Crystal & Space group & Case & Functional & Average H–Hf bond length over 2 bonds to the defect H [Å] & net μ$_{spin}$ [Bohr magnetons] \\
\hline
monoclinic HfO2 & P21/c & Sn on Hf's site next to interstitial H, charge -1, C1 symmetry & r²SCAN & 2.026 & 0 \\